Calculated properties

pristine Rh(111), surface Rh atom (bonded to 9 Rh, and to C and Ru of the adsorbate; 0.3 Å above the adsorbate-free surface's top heavy atom) beside intact adsorbed RuCp2, adsorbed at a surface density of 1.01 × 10¹⁴ per cm²; r2SCAN+rVV10 (remark: partly dissociated, with a bond stretched by over 18%; at best metastable, as a reacted form is lower); shortest Rh–Rh bond length 2.67 Å; largest bond length d(Rh–Rh) 2.87 Å; interatomic distance of the Rh-C bond (substrate to adsorbate) 2.13 Å; interatomic distance of the Rh-Ru bond (substrate to adsorbate) 2.85 Å